With B3LYP-D4/C-PCM, we obtain for the first intermediate in the aqueous cleavage of the Si-O bond of SiF3-OB(OH)2 (a cluster model of borosilicate glass) by H3PO4 (3 further explicit waters, etchant at 1 mol/L, associative path; at this point: adduct) an internuclear distance of the scissile Si–O bond to the leaving group of 1.651 Å. With ωB97X-D3(BJ), we obtain for the transition state of the gas-phase reaction Al(CH3CH(CH3)O)(CH3)2 + SiCl(OSiH3)3 → Al(CH3)2Cl + Si(OSiH3)3(OCH(CH3)2) (singlet path; second reactant: a molecular model of a chloride; surface modeled: silica) a d(Si–O) of the forming bond of 2.40 Å and a MBO of the forming Si–O bond of 0.20. With ωB97X-D3(BJ), we obtain for the transition state for gas-phase ligand exchange between Hf(CH₃O)₄ and Si₂H₆ to give HfH(CH₃O)₃ and CH₃OSiH₂SiH₃ (singlet-state reaction) a d(Si–O) of the forming bond of 1.84 Å and a MBO of the forming Si–O bond of 0.63. With B3LYP-D4/C-PCM, we obtain for the first transition state in the aqueous cleavage of the Si-O bond of Si(OH)3-OB(OH)2 (a cluster model of borosilicate glass) by H3PO4 (3 further explicit waters, etchant at 1 mol/L, associative path; at this point: Si-O forms) an internuclear distance of the scissile Si–O bond to the leaving group of 1.671 Å, a magnitude of the imaginary vibrational frequency of 146 cm^-1, an incipient Si–O bond length of 2.275 Å and an angle between the forming bond and the leaving-group bond of 178 °. With B3LYP-D4/C-PCM, we obtain for the intermediate in the aqueous cleavage of the Si-O bond of Si(OH)F2-OSiH3 (a cluster model of SiO2) by HF2⁻ (no further explicit waters, etchant at 1 mol/L, associative path; at this point: adduct) an internuclear distance of the scissile Si–O bond to the leaving group of 1.656 Å. With B3LYP-D4/C-PCM, we obtain for the third intermediate in the aqueous cleavage of the Si-O bond of Si(OSiH3)2(NH2)-OSiH3 (a cluster model of silicon oxynitride) by HF (3 further explicit waters, etchant at 1 mol/L, associative path; at this point: adduct) an internuclear distance of the scissile Si–O bond to the leaving group of 1.718 Å, an internuclear separation R(Si–F) of the new bond of 1.690 Å and a ∠(new ligand–central atom–leaving group) of 96 °. With ωB97X-D3(BJ), we obtain for the pre-reactive complex in the gas-phase reaction of CH₃CH₂OH with Si(NH₂)(OSiH₃)₃ to give NH₃ and Si(OSiH₃)₃(OCH₂CH₃) (singlet; second reactant: a molecular model of an amino group on oxide; surface modeled: silicon oxynitride) a r_Si–O (bond formed during the reaction) of 3.08 Å and a Si–O Mayer BO (bond made in the reaction) of 0.04. Calculations on the first transition state in the aqueous cleavage of the Si-O bond of Si(C2H5)(OH)2-OSiH3 (a cluster model of a low-k film or a silane's monolayer) by water (helped by H3PO4) (3 further explicit waters, etchant at 1 mol/L, associative path; at this point: Si-O forms) with B3LYP-D4/C-PCM yield an internuclear distance of the scissile Si–O bond to the leaving group of 1.699 Å, a magnitude of the imaginary vibrational frequency of 110 cm^-1, an incipient Si–O bond length of 2.323 Å and an angle between the forming bond and the leaving-group bond of 173 °. With B3LYP-D4/C-PCM, we obtain for the intermediate in the aqueous cleavage of the Si-O bond of Si(OSiH3)2F-OSiH3 (a cluster model of SiO2) by HO2⁻ (keeping its O-O bond) (3 further explicit waters, etchant at 1 mol/L, associative path; at this point: adduct) an internuclear distance of the scissile Si–O bond to the leaving group of 1.664 Å. Calculations on the transition state of the gas-phase reaction Si(CH3)2(N(CH3)2)2 + HOSiH2OSiH2OH → Si(CH3)2(N(CH3)2)(OSiH2OSiH2OH) + HN(CH3)2 (singlet path; path: proton relay through the neighboring OH; second reactant: a molecular model of a pair of neighbouring silanols; surface modeled: silica) with ωB97X-D3(BJ) yield a d(Si–O) of the forming bond of 2.04 Å, a MBO of the forming Si–O bond of 0.54, a d(H–N) of the forming bond of 1.17 Å, a MBO of the forming H–N bond of 0.61, a d(H–O) of the forming bond of 1.64 Å and a MBO of the forming H–O bond of 0.19. With B3LYP-D4/C-PCM, we obtain for the first intermediate in the aqueous cleavage of the Si-O bond of Si(OH)2F-OSiH3 (a cluster model of SiO2) by water (helped by F⁻) (3 further explicit waters, etchant at 1 mol/L, associative path; at this point: adduct) an internuclear distance of the scissile Si–O bond to the leaving group of 1.663 Å. With B3LYP-D4/C-PCM, we obtain for the second intermediate in the aqueous cleavage of the Si-O bond of Si(NHSiH3)(OSiH3)(OH)-OSiH3 (a cluster model of silicon oxynitride) by water (3 further explicit waters, in pure water, associative path; at this point: adduct) an internuclear distance of the scissile Si–O bond to the leaving group of 1.794 Å. Calculations on the first activated complex formed when an aqueous NH₂O⁻ ion breaks the silicon–oxygen bond of the SiO₂ model compound Si(OSiH₃)F₂-OSiH₃ (3 further explicit waters, etchant at 1 mol/L, associative path; at this point: Si-O forms and H transfer) with B3LYP-D4/C-PCM yield an internuclear distance of the scissile Si–O bond to the leaving group of 1.612 Å, a magnitude of the imaginary vibrational frequency of 184 cm^-1, an incipient Si–O bond length of 2.349 Å and an angle between the forming bond and the leaving-group bond of 83 °. With B3LYP-D4/C-PCM, we obtain for the third transition state in the aqueous cleavage of the Si-O bond of SiF3-OGe(OH)3 (a cluster model of SiGe's oxide) by HF (3 further explicit waters, etchant at 1 mol/L, associative path; at this point: H transfer) an internuclear distance of the scissile Si–O bond to the leaving group of 1.832 Å and a magnitude of the imaginary vibrational frequency of 489 cm^-1. Calculations on the sixth transition state in the aqueous cleavage of the Si-O bond of SiF3-OSi(OH)3 (a cluster model of SiO2) by HO2⁻ (keeping its O-O bond) (3 further explicit waters, etchant at 1 mol/L, associative path; at this point: Si-O breaks) with B3LYP-D4/C-PCM yield an internuclear distance of the scissile Si–O bond to the leaving group of 2.379 Å and a magnitude of the imaginary vibrational frequency of 56 cm^-1. Calculations on TS2 (Si(OH)₂F-OSiH₃ + H₂SO₄, Si–O cleavage, SiO₂ cluster model, aq.) (3 further explicit waters, etchant at 1 mol/L, its parts already together, associative path; at this point: H transfer) with B3LYP-D4/C-PCM yield an internuclear distance of the scissile Si–O bond to the leaving group of 1.813 Å and a magnitude of the imaginary vibrational frequency of 497 cm^-1. Calculations on the first intermediate in the aqueous cleavage of the Si-O bond of Si(OSiH3)2(OCH3)-OSiH3 (a cluster model of SiO2) by water (3 further explicit waters, in pure water, associative path; at this point: adduct) with B3LYP-D4/C-PCM yield an internuclear distance of the scissile Si–O bond to the leaving group of 1.653 Å. Calculations on the reaction of SiH₂I₂ with HCOOH to form SiHI₂OCHO and H₂ in the gas phase with ωB97X-D3(BJ) yield a new Si–O bond length in the first product of 1.67 Å, a Si-O Mayer BO (bond formed, product 1) of 1.13, a charge on Si in the first product from Hirshfeld population analysis of 0.32 e, a bond length d_H-H (new bond in product 2) of 0.76 Å and a H–H Mayer bond order (newly formed bond, second product) of 1.00. With B3LYP-D4/C-PCM, we obtain for the second intermediate (Int2) for H₂PO₄⁻ attack on Si(OSiH₃)F₂-OSiH₃ (a cluster representing SiO₂) leading to Si–O bond rupture in water (3 further explicit waters, etchant at 1 mol/L, associative path; at this point: adduct) an internuclear distance of the scissile Si–O bond to the leaving group of 1.716 Å. Calculations on the product complex (PC) of H₂O(g) + SiF(OSiH₃)₃(g) → HF(g) + Si(OH)(OSiH₃)₃(g) (singlet; second reactant: a molecular model of a fluoride; surface modeled: silica) with ωB97X-D3(BJ) yield a r_Si–O (bond formed during the reaction) of 1.66 Å and a Si–O Mayer BO (bond made in the reaction) of 1.18. Calculations on the second transition state in the aqueous cleavage of the Si-O bond of Si(OH)2F-OSiH3 (a cluster model of SiO2) by H2F3⁻ (3 further explicit waters, etchant at 1 mol/L, associative path; at this point: Si-O breaks and 2 H transfers) with B3LYP-D4/C-PCM yield an internuclear distance of the scissile Si–O bond to the leaving group of 2.214 Å and a magnitude of the imaginary vibrational frequency of 152 cm^-1. With B3LYP-D4/C-PCM, we obtain for the first intermediate in the aqueous cleavage of the Si-O bond of Si(OH)3-OB(OH)2 (a cluster model of borosilicate glass) by water (3 further explicit waters, in pure water, associative path; at this point: adduct) an internuclear distance of the scissile Si–O bond to the leaving group of 1.717 Å. Calculations on the first transition state in the aqueous cleavage of the Si-O bond of Si(OH)2F-OSi(OH)3 (a cluster model of SiO2) by HF with H3PO4 (3 further explicit waters, etchant at 1 mol/L, its parts already together, associative path; at this point: Si-F forms and H transfer) with B3LYP-D4/C-PCM yield an internuclear distance of the scissile Si–O bond to the leaving group of 1.623 Å, a magnitude of the imaginary vibrational frequency of 226 cm^-1, an incipient Si–F bond length of 2.223 Å and an angle between the forming bond and the leaving-group bond of 84 °. Calculations on the second intermediate in the aqueous cleavage of the Si-O bond of SiH(OSiH3)2-OSiH3 (a cluster model of hydrogen silsesquioxane) by HF (3 further explicit waters, etchant at 1 mol/L, associative path; at this point: adduct) with B3LYP-D4/C-PCM yield an internuclear distance of the scissile Si–O bond to the leaving group of 1.955 Å, an internuclear separation R(Si–F) of the new bond of 1.703 Å and a ∠(new ligand–central atom–leaving group) of 178 °.